Calculated properties

Task: estimate the result of a mean-field microkinetic model on rev-vdW-DF2 (worse than guessing on published processes) for thermal ALD MoSi$_{2}$ from MoO$_{2}$Cl$_{2}$ + Si$_{2}$H$_{6}$ (in that order) on Mo/Si-terminated tetragonal MoSi$_{2}$(110) (doses: 10 Pa for 2 s then 100 Pa for 10 s, with 5 s purges) (remark: this model missed its lab check; some by-products' volatility is assumed; no growth of MoSi2, with solid SiO2 favoured; that may be false, as this functional puts deposition too far uphill; not yet steady).
Answer: net Mo atom uptake per ALD cycle at 200 °C 0.032 atoms/nm² and net Si atom uptake per ALD cycle at 200 °C 0.065 atoms/nm²